Calculated properties

Q: What does rev-vdW-DF2 + harmonic transition-state theory give for outward diffusion of O at the Ni/Si-terminated NiSi(010) surface (axes b < a < c, 1.7 O atoms/nm², from its most stable site up to 2.15 Å deep to that on the surface) (remark: not checked against measurements; a whole plane shifted sideways, so it may depend on the slab's size; a lower route may have been missed; rough, as the saddle is mainly a motion of other atoms)?
A: The log10 of the rate constant in s⁻¹ (200 °C) is 6.5, the log10 of the rate constant in s⁻¹ (300 °C) is 7.7 and the log10 of the rate constant in s⁻¹ (400 °C) is 8.5.

Q: What does BEEF-vdW + harmonic transition-state theory on rescaled rev-vdW-DF2 geometries and vibrations give for outward diffusion of B at the Ru(10-10) surface (1.4 B atoms/nm², from its most stable site up to 2.15 Å deep to that on the surface) (remark: not checked against measurements; a host atom moved far off its site)?
A: The log10 of the rate constant in s⁻¹ (200 °C) is 4.0, the log10 of the rate constant in s⁻¹ (300 °C) is 5.6 and the log10 of the rate constant in s⁻¹ (400 °C) is 6.7.

Q: What does RPBE + harmonic transition-state theory on rescaled rev-vdW-DF2 geometries and vibrations give for outward diffusion of B at the Cu(100) surface (1.7 B atoms/nm², from its most stable site up to 2.15 Å deep to that on the surface) (remark: not checked against measurements; a host atom moved far off its site; metastable, as a structure with a displaced host atom lies lower)?
A: The log10 of the rate constant in s⁻¹ (200 °C) is 11.4, the log10 of the rate constant in s⁻¹ (300 °C) is 11.6 and the log10 of the rate constant in s⁻¹ (400 °C) is 11.8.

Q: What does rev-vdW-DF2 + harmonic transition-state theory give for upward diffusion of subsurface boron at the Si/Ti-terminated (0001) facet of Ti5Si3 (2.1 B atoms/nm², from the lowest-energy site at a depth of 2.15–4.3 Å to the lowest-energy site within 2.15 Å below the surface) (remark: not checked against measurements)?
A: The log10 of the rate constant in s⁻¹ (200 °C) is -20.1, the log10 of the rate constant in s⁻¹ (300 °C) is -14.3 and the log10 of the rate constant in s⁻¹ (400 °C) is -10.2.

Q: What does rev-vdW-DF2 + harmonic transition-state theory give for nitrogen ingress at the Al/Ni-terminated (110) face of NiAl (θ_N = 5.7 nm⁻² (4 atoms/cell), least-bound adatom, IS: lowest on-surface minimum, FS: lowest subsurface minimum at depth ≤ 2.15 Å, rest of the adlayer still adsorbed) (remark: not checked against measurements)?
A: The log10 of the rate constant in s⁻¹ (200 °C) is -1.3, the log10 of the rate constant in s⁻¹ (300 °C) is 1.2 and the log10 of the rate constant in s⁻¹ (400 °C) is 3.0.

Task: estimate the transition-state theory on r²SCAN+rVV10 result for the reaction Si-H + NH3 → Si-NH2 + H2 of one molecule with one Si-H bond in hydrogenated amorphous silicon, with 10% H (modelled as H12Si108) (at one 1.5 Å bond picked for a low transition state, with the attacked Si bonded to H at 1.50, Si at 2.32, Si at 2.36 and Si at 2.37 Å, and the leaving H to 1 Si) (remark: not checked against measurements; a learned potential made the glass; may be several orders of magnitude too high; the highest of 2 saddles; no tunnelling or back reaction).
Answer: log10 of the rate constant in s⁻¹ (once the molecule is beside the bond, 25 °C) -1.0

Q: What does transition-state theory on r²SCAN+rVV10 give for the reaction Zr-O + H2 → Zr-H + H-O of one molecule with one Zr-O bond in amorphous-phase Zr2Al2O7 (for cleavage of one 2 Å bond chosen for its low final-state energy, with attack on Zr bound to 6 O and the leaving O bridging 3 Zr at 103° and 126° to the cleaved bond) (remark: not checked against measurements; a learned potential made the glass; other bonds change too; may be several orders of magnitude too high; the search is unsure in glasses with a metal; includes the molecule's move from another atom, where it may react more easily; the attacked bond doesn't fully break; no tunnelling or back reaction)?
A: The log10 of the rate constant in s⁻¹ (once the molecule is beside the bond, 25 °C) is 4.3.

Task: estimate the transition-state theory on r²SCAN+rVV10 result for the reaction Si-O + HBr → Si-Br + H-O of one molecule with one Si-O bond in amorphous SiOCN with 11% H (modelled as Si40O40N18C10H14) (at one 1.64 Å bond picked as typical, with the attacked Si bonded to 2 O and 2 C, and the leaving O to 2 Si at an angle of 120° to the bond) (remark: not checked against measurements; the glass is a bond-switching model; may be several orders of magnitude too high; rough, as the saddle's unstable mode wasn't resolved; a higher saddle may lie on the way; no tunnelling or back reaction).
Answer: log10 of the rate constant in s⁻¹ (once the molecule is beside the bond, 25 °C) -8.5 and log10 of the rate per bond in s⁻¹ (in equilibrium with the gas at 1 bar, 25 °C) -32.2